HSE06 on r2SCAN geometries predicts that an In atom (bonded to 6 O at 2.14 to 2.27 Å) in amorphous mixed oxide of indium, gallium and zinc in the atomic proportions 3:2:1 (defect-free, melt-quenched sample 7) (remark: such values missed their lab check, which had only other elements; a learned potential made the glass) has a ¹¹⁵In quadrupole coupling C_Q (eQV_zz/h) of -64 MHz. HSE06-D3//r2SCAN+rVV10 predicts that CoCp(CO)2 adsorbed on α-cristobalite SiO2(101) with 4.9 F per nm² (adsorbed without dissociation, 0.61/nm²) (remark: not checked against measurements) has a ΔE_ads (negative means binding) of -0.57 eV. r2SCAN gives a Mn atom occupying a vanadium lattice site in hexagonal vanadium aluminum carbide (V2AlC) (P63/mmc, hexagonal) an atomic magnetic moment of manganese of 2.74 μ_B, an Ω_rel of 0.1 Å3 and a d_min(Mn-C) of 2.03 Å. RPBE on rescaled r2SCAN geometries predicts that an isolated 2.32 nm thick (0001) slab of hexagonal vanadium disilicide (VSi2) (P6222, hexagonal) (11-atomic-layer film with current flowing along [10-10] at 300 K) (remark: not checked against measurements) has a Sharvin conductance per width GSh/W at a Fermi-level offset of -0.2 eV of 9.56 G₀/nm, a Sharvin conductance per width GSh/W at a Fermi-level offset of -0.1 eV of 8.71 G₀/nm, a Sharvin conductance per width GSh/W at a Fermi-level offset of +0.1 eV of 9.27 G₀/nm and a Sharvin conductance per width GSh/W at a Fermi-level offset of +0.2 eV of 8.12 G₀/nm. r2SCAN gives F-43m InP with [Y_In] = 1.2×10²¹ cm⁻³ (6.25% of In sites) (ordered doping with neutral centers, lattice parameters constrained to undoped r2SCAN+rVV10 values, excluding spin-orbit coupling) (remark: not checked against measurements) an rms electron–defect scattering matrix element of the dopant multiplied by supercell volume Ω, for q = 1.07 Å⁻¹ at 0.81 eV from the conduction band edge of 77 eV Å³. PBEsol on r2SCAN+rVV10 geometries gives the CoSi2(001)/Pca2_1-Hf0.5Zr0.5O2(001)/CoSi2(001) junction in short circuit with Si termination of both electrodes (8 cation planes thick, ordered alloy, fluorite-type CoSi2 strained to fit the film, abrupt single-domain model, polarization counted from cubic fluorite, with 1/2 O removed and 1/2 F added for each outermost cation at its top interface, polarized toward the top interface) (remark: the same calculation in HSE06 missed its lab check; the electrode is strained by up to 5.1%) a φBn at the interface where P points from the electrode into the film of 1.35 eV, an electron Schottky barrier height with polarization pointing toward the interface of 1.58 eV, a hole barrier height for polarization directed away from the interface of 2.68 eV and a hole barrier height for polarization directed toward the interface of 2.44 eV. HSE06 ΔSCF on r2SCAN+rVV10 geometries predicts that a surface Si atom (bonded to Si and Ge, and to O of the adsorbate; 0.7 Å below the adsorbate-free surface's top heavy atom) beside reacted N2O (split into N2 (with no bond to the surface) and O (on Si)) on bare Si0.5Ge0.5(100), with buckled dimers (p(2×2)) (coverage 0.82 per nm²) (remark: one random arrangement of the alloy; other products may be lower; less sure, as electrons probably drifted into a level that the hole pulls down) has a Si 2p3/2 BE (vs. E_vac of the adsorbate-free surface, one-point calibration to experiment) of 105.46 eV and a XPS chemical shift of Si 2p3/2 from the substrate component of 1.24 eV. HSE06-D3(BJ)//r2SCAN+rVV10 gives the reaction PHC(CH3)3* → PH2* + CH2C(CH3)2(g) (β-hydride elimination; the group's β H atom goes to the P atom that bore the alkyl) at the two atoms of one dimer (Si-PHC(CH3)3 and Si-H) on H/Si(001)-(2×1), H-covered everywhere but the reaction site (surface supercell of 2.36 nm²) (remark: not checked against measurements; a lower path may exist; a structure isn't fully relaxed) an energy barrier of 2.68 eV and a reverse barrier from the adsorbed products of 1.77 eV. r2SCAN predicts that a Ga atom (bonded to 4 O; 3.84 Å from the defect) at interstitial H (charge +1; as a hydroxyl; nearest metals Zn at 2.4 Å, In at 2.7 Å, In at 2.8 Å, Zn at 2.9 Å and Ga at 3.2 Å) in amorphous mixed oxide of indium, gallium and zinc in the atomic proportions 1:4:1 (remark: such values missed their lab check; a learned potential made the glass) has a ⁷¹Ga quadrupolar coupling constant C_Q of 13.0 MHz and an asymmetry parameter η of the electric field gradient tensor of 0.60. optB88-vdW//rev-vdW-DF2 predicts that an adlayer of NH2 on aluminum-terminated ZrAl3(110) with the D0₂₃ structure (A = 1.47 nm²) (remark: not checked against measurements; the surface itself rearranges; at best metastable in rev-vdW-DF2; lies above a mixture of thinner and denser layers in rev-vdW-DF2; may be far too high, as forms that rebuild the surface were set aside) has an adlayer formation energy per adsorbate at 15.0/nm², with gaseous NH3 and H2 as reference states of -0.48 eV. r2SCAN gives Tc on Al's site in α-Al2O3 (R-3c) (in its lowest form at each charge) (remark: not checked against measurements) a ΔV_rel (q = +1, EF = EV) of 7.3 Å3 and a defect relaxation volume in charge state +1 at EF = E_CBM of 15.3 Å3. r2SCAN+rVV10 gives ZrO2, tetragonal, S.G. P42/nmc, cation sites 6.25% Sr and 12.5% Nb (cell and ions relaxed to zero stress, single Zr26Nb4Sr2O64 SQS cell) (remark: not checked against measurements; the tetragonal cell is distorted, and is tetragonal only on average) a direction-averaged optical permittivity of 5.07. optB86b-vdW on r2SCAN geometries gives Ga impurity in orthorhombic rhodium silicide (RhSi) (Pnma, orthorhombic) (Δμi ≤ 0 and vacancy E_f ≥ 0 as the only bounds on the rich limits, no limits from other compounds) (remark: not checked against measurements) an activation energy for interstitial diffusion at equilibrium under Rh-rich conditions, referenced to the most stable site of 3.84 eV and an activation energy for interstitial diffusion at equilibrium under Si-rich conditions, referenced to the most stable site of 2.27 eV. ωB97M-V/SMD//B3LYP-D4 predicts that the intermediate in NH3-assisted hydrolysis of the Si-Ge bond of Si(GeH3)2(OH)-GeH3, a SiGe cluster model, in aqueous solution (3 further explicit waters, etchant at 1 mol/L, direct path with no adduct; at this point: with the bond broken and a new group on the center) has an IAO atomic charge at the Si centre of 1.10 e and an IAO charge q(Ge) of the leaving atom of -0.37 e. r2SCAN on HSE06 geometries gives a complex of a Mg atom occupying a Si lattice site and a Si-on-N antisite in beta-silicon nitride (S = 1/2 center of charge 0 and roughly Cs symmetry, on the N site coordinated by 3 Si at 1.73 Å on average) an integrated spin density summed over all Mg sites of 0.13 electrons, an integrated spin density summed over all N sites of 0.28 electrons and an integrated spin density summed over all Si sites of 0.59 electrons. optB88-vdW//rev-vdW-DF2 predicts that CH3CH2CH2CH2* → CH3CH2CH2CH* + H* on Al/Cu-terminated θ-CuAl2(101) (remark: the same calculation in rev-vdW-DF2 missed its lab check) has an activation barrier relative to the adsorbed reactant of 1.36 eV. r2SCAN+rVV10 + harmonic transition-state theory on rescaled r2SCAN geometries and vibrations predicts that He_i migration in cubic purple plague (AuAl2) (Fm-3m, cubic) (along the migration path, He displaces a host Al atom and occupies its site) (remark: not checked against measurements) has a log₁₀ D (D in m²/s) at 100 °C of -37.3, a log₁₀ D (D in m²/s) at 400 °C of -23.0, a log₁₀ D (D in m²/s) at 800 °C of -16.4, a diffusion Ea (local Arrhenius slope, 400 °C) of 2.38 eV and a log₁₀ of the diffusivity prefactor in m²/s at 400 °C of -5.2. rev-vdW-DF2 gives Mo((CH3)3CN)2(N(CH3)2)2 adsorbed on Mo(321) precovered with 9.0 NH per nm² (A = 1.67 nm²) (remark: the layer rearranges into a higher form than its reference, and a lower one may exist; it may split as it lands; the search may have missed a lower arrangement of the layer) a Bader charge on the adsorbate (net) of -0.40 e, a change in work function due to adsorption of -0.33 eV and a harmonic ν_max of the adsorbate of 3043 cm⁻¹. HSE06 predicts that an interstitial Ru atom in cubic Al4Sb3As (P-43m, cubic) (ordered phase of the alloy) (remark: a lower state may be missing; this method missed its lab check on levels) has a free-to-bound emission linewidth at 300 K (electron capture in charge state +1) of 0.21 eV. ωB97X-D3(BJ) predicts that the gas-phase reaction TiH3Br + H2 → TiH4 + HBr has a length of the reacting Ti–Br bond in the first reactant of 2.31 Å, a Mayer bond order of the reacting Ti-Br bond in the first reactant of 1.13, a Ti partial charge in the first reactant (Hirshfeld scheme) of 0.49 e, a H-H bond length (reacting bond, second reactant) of 0.76 Å and a bond order (Mayer) of the second reactant's H-H bond involved in the reaction of 1.00. HSE06 on r2SCAN geometries gives an O atom (bonded to 2 Ga and 1 Zn at 1.83 to 1.94 Å) (the higher in coupling of 2 such) in gallium zinc oxide (amorphous, 2 Ga per 1 Zn) (defect-free, melt-quenched sample 3) (remark: such values missed their lab check; a learned potential made the glass) a ¹⁷O quadrupole coupling constant (C_Q) of 6.25 MHz. HSE06-D3(BJ)//r2SCAN+rVV10 gives the etch step (*Ge)3GeCl + F(g) → (*Ge)2GeClF + *Ge• (F• breaking the Ge-Ge back bond) on Cl/Ge(111) at a coverage of one Cl on every top-layer Ge atom (in-plane cell area of 1.25 nm²) (remark: not checked against measurements; its electronic state is in doubt) a reaction energy ΔEr (product relative to isolated reactants) of -1.97 eV. r2SCAN gives an O atom (bonded to 1 In and 3 Zn; 3.52 Å from the defect) at an O vacancy holding one H (charge -1; as H on metal; the missing O was bonded to 2 In and 2 Zn; nearest metals Zn at 1.9 Å, In at 2.1 Å, Zn at 2.4 Å, In at 2.5 Å and Zn at 2.9 Å) in indium zinc oxide (amorphous, 1 In per 2 Zn) (remark: such values missed their lab check; a learned potential made the glass; it may ionize in a larger cell; metals trap two of the electrons, and in HSE06 such forms are almost never as stable as charge +1; includes a lasting rearrangement of the glass) a ¹⁷O quadrupole coupling constant (C_Q) of -1.74 MHz and an asymmetry parameter η of the electric field gradient tensor of 0.71. r2SCAN on HSE06 geometries predicts that C on Si's site next to S on C's site in 4H-SiC (P63mc) (4H polytype, charge +1, spin 1/2, on the hexagonal site of C and the quasi-cubic site of Si, about Cs symmetry, nucleus: C with 3 C at 1.56 to 1.58 Å, part of the defect and with the most spin) has a spin density integrated over the atom's Voronoi cell of 0.564 electrons. rev-vdW-DF2 predicts that the band of the umbrella of CH3 bonded to C (mixed with the bend of CH bonded to two C and Ru; C-C stretch of CH bonded to two C and Ru; one mode per cell) at the reacting site after the step O-H* + Ru(EtCp)(dmpd) → O-Ru(EtCp)* + Hdmpd (dmpd = 2,4-dimethylpentadienyl) on hydroxylated m-HfO2(-111) (2.3 terminal OH and 2.3 μ-OH per nm²) (simulation cell of 1.3 nm²) (remark: not checked against measurements; the product may have lower forms) has an out-of-plane IR intensity per cell of 0.5 km/mol. rev-vdW-DF2 predicts that the band of the skeletal bend at CH bonded to two C and Rh (the 2nd highest in wavenumber of 3 such; 2 modes per cell) at the reacting site after the step RuCp2 → Ru(C5H5)* + C5H5* on Rh(111) with no preadsorbed species (simulation cell of 1.0 nm²) (remark: not checked against measurements; the product may have lower forms) has an out-of-plane IR intensity per cell of 0.0 km/mol. PBEsol at r2SCAN's lattice predicts that a Mg atom occupying a Zr lattice site in m-zirconia (charge 0, C1 symmetry, local vibrational mode: the only one, mainly a stretch of O-O) (remark: its lab check passed, but had no case like this) has a vibrational frequency in the harmonic approximation of 859 cm⁻¹. r2SCAN+rVV10 gives one N2 molecule in amorphous GeSe (remark: not checked against measurements; a learned potential made the glass) a ΔE_sol (free gas → lowest-energy site, negative if exothermic, median over 5 cells) of 0.22 eV and a solution energy E_sol including ZPE at the lowest-energy site (vs. the free gas, negative = bound, median of 5 cells) of 0.26 eV. r2SCAN on PBEsol geometries gives randomly placed Zn atoms on Al sites in Al3Sc (Pm-3m) (12.0 per 100 lattice sites, or 16% of the Al sites) a Fermi-level DOS per atom of 0.31 states/(eV atom). HSE06 gives a defect complex of an O vacancy and 2 N substituted for 2 adjoining O in the vicinity of the a-SiO2–a-InGaZnO4 interface (structural model 2) (1.3 Å into the a-InGaZnO4 from interface 2) (remark: one site in one model; a metastable level; the glass itself may hold the carrier; a nearby site is lower; a lower state of another sort isn't counted; the defect moves or rebonds away from this site; includes a wider rearrangement of the stack; an unsure charge correction; a broken-symmetry spin state; this method missed its lab check) a +5/+4 CTL referenced to the VBM of amorphous InGaZnO4 of 2.09 eV and a +4/+3 CTL referenced to the VBM of amorphous InGaZnO4 of 1.76 eV. r2SCAN ΔSCF on r2SCAN+rVV10 geometries predicts that a C atom (bonded to H and 2 C, and to Co of the surface; C-C 1.42 to 1.44 Å, C-surface Co 2.04 Å; one of 3 alike) of intact adsorbed aniline on bare Co(0001) (coverage 1.19 per nm²) (remark: not checked against measurements) has a core-level C 1s binding-energy shift (relative to C bonded to H and 2 C in gaseous aniline, a mean over 3 such atoms, after adding the adsorbate-free surface's work function) of -0.32 eV, an initial-state part of the C 1s shift (relative to C bonded to H and 2 C in gaseous aniline, a mean over 3 such atoms, after adding the adsorbate-free surface's work function) of 2.44 eV and a final-state (screening) part of the C 1s shift (relative to C bonded to H and 2 C in gaseous aniline, a mean over 3 such atoms, after adding the adsorbate-free surface's work function) of -2.76 eV. ωB97X-D3(BJ) predicts that gaseous Ni(allyl)(hfac) (name: (allyl)(hexafluoroacetylacetonato)nickel) has a Ni–C distance (center to ligand) of 1.986 Å, a Ni–O distance (center to ligand) of 1.900 Å, a bond angle ∠(O–Ni–O) of 95 deg, a smallest O-Ni-allyl angle of 132 degrees and a largest O-Ni-allyl angle of 133 degrees.